Computed values

According to rev-vdW-DF2, the reaction Si2Cl6* → SiCl2SiCl3* + Cl* on Ni/Si-terminated NiSi(111) precovered with 1.3 iPr-amd per nm² (1.54 nm² cell, iPr-amd: N,N'-diisopropylacetamidinate) (remark: this method missed its lab check on clean surfaces' barriers; the clean surface's cell may differ in width) has a change in transition-state energy from the clean surface, with both energies relative to the gas of 0.01 eV.
At the RPBE//r2SCAN+rVV10 level, the removal of one surface atom as Pd(g) on Cl-covered Pd(100) at a coverage of 3.3 Cl atoms/nm², starting from the clean surface (1.21 nm² cell) (remark: not checked against measurements; an upper bound; its electronic state is in doubt; r2SCAN+rVV10's magnetism here may be an artefact) shows a ΔE_rem (minimum over sites found, any ligands supplied by the surface) of 3.37 eV.
According to DD-r2SCAN, interstitial C next to interstitial F in 4H-SiC [P63mc] (in its lowest form at each charge) (remark: the spin is unsure; not checked against measurements) has an ε(−/2−) − E_v of 2.69 eV, a dε(-1/-2)/dP, referenced to the VBM of 4 meV/GPa and a pressure coefficient of E_C − ε(-1/-2) of -1 meV/GPa.
At the RPBE on r2SCAN geometries level, amorphous NbN with one added Ir atom (relaxed from the largest voids, mean over sites) (remark: the same calculation in r2SCAN missed its lab check; a learned potential made the glass; other atoms move most in some hops; an estimate, as the glass settled further at some sites; the glass settled further at some sites; single hops understate the barrier to diffusion) shows an E_sol(TS) of the lowest-barrier hop, ref. bulk Ir of 2.57 eV.
At the transition-state theory on HSE06-D3(BJ)//r2SCAN+rVV10 level, the reaction Ga(CH3)2* → GaCH3* + CH3* (decomposition of an adsorbed fragment; the group's CH3 moves to a surface Ge atom that is three or more bonds from its site, and its Ga atom bonds to a surface Ge atom that is two bonds from its site) at the two atoms of one dimer (Ge-Ga(CH3)2 and Ge-CH3) on otherwise clean Ge(001)-2×1 (2.56 nm² cell) (remark: r2SCAN+rVV10 missed its lab check on barriers; may be too high, as neighbouring dimers tilt alike at a saddle) shows a base-10 logarithm of the barrier-crossing rate constant in s⁻¹ at 300 °C of 7.1, a base-10 logarithm of the barrier-crossing rate constant in s⁻¹ at 400 °C of 7.8 and a base-10 logarithm of the barrier-crossing rate constant in s⁻¹ at 500 °C of 8.4.
At the PBEsol ΔSCF on r2SCAN+rVV10 geometries level, a surface Cu atom (bonded to O; 3.0 Å below the adsorbate-free surface's top heavy atom; one of 3 alike) beside reacted GaEt3 (split into C4H10Ga (on O) and C2H5CuO (with CuO from the slab, with no bond to the surface)) on clean (111) surface of Cu2O (coverage 0.81 per nm²) (remark: its lab check passed, but had no case like this; another termination may be more stable; the surface is metastable, as it has a lower form; includes a rearrangement of the slab; other products may be lower; less sure for a transition metal in a compound) shows a binding energy offset of the copper 2p3/2 photoemission peak from the substrate's own peak of -0.06 eV.
At the r2SCAN level, an O atom (bonded to 3 In and 1 Zn; 2.69 Å from the defect) at interstitial H (charge +1; as a hydroxyl; nearest metals Ga at 2.3 Å, In at 2.5 Å, Zn at 2.5 Å, In at 2.8 Å and In at 3.4 Å) in amorphous InGaZnO4 (remark: such values missed their lab check; a learned potential made the glass; includes a lasting rearrangement of the glass) shows a ¹⁷O NMR quadrupolar coupling parameter C_Q of 2.89 MHz and an EFG asymmetry parameter η of 0.59.
At the PBEsol level, Re diffusion along the Σ5(310)[001] symmetric tilt GB in bcc Mo (remark: the same calculation in r2SCAN missed its lab check) shows a Re interstitial/interstitialcy migration energy, [001] direction of 0.77 eV and a Re interstitial/interstitialcy migration energy, [1-30] direction of 0.90 eV.